First-principles data

Calculations on the gas-phase abstraction Rh(cod)Cp + H → Rh(cyclo[CH2CH2CHCHCH2CHCHCH])Cp + H2 (cod: 1,5-cyclooctadiene) with r²SCAN-D4//ωB97X-D3(BJ) (remark: the same calculation in ωB97M-V missed its lab check on activation energies) yield an enthalpy of activation at 298 K (doublet pathway, from separated reactants) of -18.8 kJ mol⁻¹. Calculations on the gas-phase reaction SiMeCl3 + NH3 → SiCl3(NH2) + CH4 with PBE0-D3(BJ) (remark: not checked against measurements; the barrier from the reactants' complex may be much higher) yield a single-step enthalpy of the transition state relative to separated reactants at 298 K of 190.9 kJ mol⁻¹ and an activation entropy at 298 K and 1 bar for a single step, relative to separated reactants of -147 J/(mol K). Calculations on the gas-phase reaction C6H5NH2 + cyclo[OSiH2OSiH2] → C6H5NHSiH2OSiH2OH (second reactant: a molecular model of a siloxane ring of two Si; surface modeled: silica) with PBE0-D3(BJ)//ωB97X-D3(BJ) (remark: not checked against measurements) yield a Δ‡H at 298 K (singlet PES, referenced to separated reactants) of 37.0 kJ mol⁻¹. Calculations on the gas-phase reaction TiCl3(OEt) → TiCl3(OH) + C2H4 with CCSD(T)//PBE0-D3(BJ) (remark: not checked against measurements) yield a ΔH‡ (298 K), one step of 231.5 kJ mol⁻¹. With PBE0-D3(BJ)//ωB97X-D3(BJ), we obtain for the gas-phase abstraction BBr3 + CH3 → BBr2 + CH3Br (remark: the same calculation in ωB97M-V missed its lab check on activation energies; the saddle lies below the separated products) an enthalpy of activation at 298 K (doublet pathway, from separated reactants) of 89.0 kJ mol⁻¹. With PBE0-D3(BJ)//ωB97X-D3(BJ), we obtain for the gas-phase reaction MoOF4 + SiH3OH → MoO(OSiH3)F3 + HF (second reactant: a molecular model of a lone silanol, in its smallest model; surface modeled: silica) (remark: not checked against measurements) a Δ‡H at 298 K (singlet PES, referenced to separated reactants) of 12.0 kJ mol⁻¹. With PW6B95-D3(BJ)//ωB97X-D3(BJ), we obtain for the gas-phase reaction CoCp(CO) + Si(OH)(OSiH3)3 → CoH(OSi(OSiH3)3)Cp(CO) (second reactant: a molecular model of a lone silanol; surface modeled: silica) (remark: not checked against measurements) a Δ‡H at 298 K (triplet PES, referenced to separated reactants) of 107.7 kJ mol⁻¹. Calculations on the gas-phase reaction Mo(MeCp)(CO)2(NO) + H2 → MoH(CO)2(NO) + MeCpH with ωB97M-V//PBE0-D3(BJ) (remark: not checked against measurements; the saddle lies below the separated products; oxidative addition wasn't searched) yield a single-step enthalpy of the transition state relative to separated reactants at 298 K of 245.8 kJ mol⁻¹, a one-step Gibbs activation energy at 298 K and 1 bar with respect to the free reactants of 277 kJ mol⁻¹, a one-step Gibbs activation energy at 500 K and 1 bar with respect to the free reactants of 301 kJ mol⁻¹ and a one-step Gibbs activation energy at 700 K and 1 bar with respect to the free reactants of 325 kJ mol⁻¹.